DFT results

crystal	symmetry	system	method	remark	result
ordered Si0.5Ge2.5N4	Pm	C-on-N substitution (C_N) (site 1 of 8), 1 in 16	LDA	-	calculated occupied-unoccupied gap 0.105 eV
Ga3Al3As5Sb	P3m1	neutral Al monovacancy (V_Al) (site 2 of 3), 36-atom cell	GGA-PBE	-	calculated occupied-unoccupied gap 0.000 eV
Ge5Si	Cm	P-on-Si substitution (P_Si), under +1.5% of biaxial strain in the (11-20) plane ({110} on the underlying cubic axes), 1 in 4	LDA	-	calculated occupied-unoccupied gap 0.000 eV
C	-	substitutional Si dopant (Si_C) in a sheet, 1 in 32	HSE	-	calculated occupied-unoccupied gap 0.166 eV
ordered HgS0.5Se0.5	P3m1	neutral Hg antisite on the Se site (Hg_Se), under -3% of biaxial strain in the (0001) plane, 36-atom cell	r²SCAN+D3(BJ)	-	calculated occupied-unoccupied gap 0.000 eV
Pb3GeSi3C5	P3m1	-	GGA-PBE	-	calculated occupied-unoccupied gap 0.000 eV
GeCSi10	P1	neutral Si vacancy (site 9 of 10), 36-atom cell	r²SCAN	-	calculated occupied-unoccupied gap 0.000 eV
Y4AsO4Cl	P2/m	N substituting for O (site 1 of 2), 12.5% N	HSE	-	calculated occupied-unoccupied gap 0.000 eV
CdSnPSb	R3m	-	GGA-PBEsol	-	calculated occupied-unoccupied gap 0.000 eV
zinc-blende GaSb	-	Sn-on-Sb substitution (Sn_Sb), 1 in 16	WC	-	calculated occupied-unoccupied gap 0.000 eV
YSc6N7	C2/m	S-on-N substitution (S_N) (site 4 of 4), 14.3% S	GGA-PBE	-	calculated occupied-unoccupied gap 0.000 eV
ordered Mg0.5Cd0.5Se	I-42d	Sb-on-Se substitution (Sb_Se), 1 in 16	PBE0	-	calculated occupied-unoccupied gap 1.159 eV
ordered AlSe0.5S0.5	P-6m2	neutral Al monovacancy (V_Al) (next to 1 Al and 3 S), under +1.5% of biaxial strain in the (0001) plane (on the ordered crystal's own axes), 32-atom cell	HSEsol	-	calculated occupied-unoccupied gap 0.142 eV; maximum site-projected spin moment 0.068 Bohr magnetons
K5CuSb2	R-3m	Sn-on-Sb substitution (Sn_Sb), under +1.2% of biaxial strain in the (0001) plane (on the ordered crystal's own axes), 1 in 8	HSE	-	calculated occupied-unoccupied gap 0.523 eV; net spin magnetisation per cell 1 Bohr magnetons; maximum site-projected spin moment 0.236 Bohr magnetons
AlGa3B2P6	Pm	C substituting for P (site 6 of 6), 16.7% C	PBEsol+D3	-	calculated occupied-unoccupied gap 0.000 eV
TiCuAl	P3m1	-	GGA-PBEsol	-	calculated occupied-unoccupied gap 0.000 eV
ordered W0.5Mo0.5STe	P-6m2	-	HSEsol	-	calculated occupied-unoccupied gap 0.135 eV
ZrSn3S8	C2/m	neutral H interstitial, 24-atom cell	LDA	-	calculated occupied-unoccupied gap 0.000 eV
InGa3Te4	P3m1	As substituting for Te (site 1 of 4), 25% As	PBE+D3(BJ)	-	calculated occupied-unoccupied gap 0.000 eV
In2NAs	Pmn2_1	S-on-As substitution (S_As), under +2.4% of biaxial strain in the (001) plane (on the ordered crystal's own axes), 25% S	WC	-	calculated occupied-unoccupied gap 0.000 eV
ordered KTa0.5Nb0.5O3	Pm	P-on-O substitution (P_O) (site 5 of 6), 8.33% P	GGA-PBEsol	-	calculated occupied-unoccupied gap 0.000 eV
spinel Ni2GeO4	-	neutral O monovacancy (V_O), 28-atom cell	GGA-PBEsol	doubtful: the moment doesn't fit the electron count, so bands are partly filled on this k-mesh	calculated occupied-unoccupied gap 0.000 eV
NiO	P4_2/mmc	-	LDA	-	calculated occupied-unoccupied gap 0.000 eV
ordered GaTe0.5Se0.5	P-6m2	-	optB88-vdW	-	calculated occupied-unoccupied gap 0.029 eV
Al7SnSe6S2	P3m1	close pair	LDA	-	calculated occupied-unoccupied gap 0.000 eV
In2AlP2Sb	P3m1	Ru-on-In substitution (Ru_In) (site 3 of 4), 1 in 12	GGA-PBE	doubtful: the moment doesn't fit the electron count, so bands are partly filled on this k-mesh	calculated occupied-unoccupied gap 0.000 eV
ordered Ge0.625Si0.375	P3m1	Sb-on-Si substitution (Sb_Si) (site 3 of 3), 8.33% Sb	LDA	-	calculated occupied-unoccupied gap 0.000 eV
Sn3N4	P31c	neutral Sn monovacancy (V_Sn) (site 2 of 2), 28-atom cell	GGA-PBE	doubtful: the moment doesn't fit the electron count, so bands are partly filled on this k-mesh	calculated occupied-unoccupied gap 0.000 eV
cubic Ag2O	Pn-3m	neutral Li interstitial, 24-atom cell	GGA-PBEsol	-	calculated occupied-unoccupied gap 0.000 eV
ordered Sn0.8Ge0.2S0.6Te0.4	Cm	neutral Sn monovacancy (V_Sn) (site 3 of 4), 30-atom cell	GGA-PBEsol	-	calculated occupied-unoccupied gap 0.000 eV
ordered MoS1.75Se0.25	P3m1	Br-on-S substitution (Br_S) (site 5 of 7), 3.57% Br	GGA-PBE	-	calculated occupied-unoccupied gap 0.000 eV
ordered Sn0.125Ge0.875	P3m1	-	GFN1-xTB (tight binding)	-	calculated occupied-unoccupied gap 0.000 eV